DFT results

formula; symmetry; theory; largest on-site spin moment [Bohr magnetons]
rhombohedral MoTlF₆; R3̄, #148; HSE06; 0.855